First-principles data

With r2SCAN, we obtain for a Ga atom (with a share of the trapped electrons; neighbours O at 1.87 and 2.03 Å; nearest metal Zn at 2.53 Å; 3.81 Å from the defect) at interstitial H (charge -1; as a hydroxyl; nearest metals Ga at 2.2 Å, Zn at 2.4 Å, In at 2.7 Å, Ga at 2.8 Å and Zn at 2.9 Å) in low-density amorphous InGaZnO₄ (5.53 g/cm³) (remark: a learned potential made the glass; metals trap two of the electrons, and in HSE06 such forms are almost never as stable as charge +1; includes a lasting rearrangement of the glass) a gain of s electrons in the atom's sphere (relative to the same atom without the defect) of 0.29.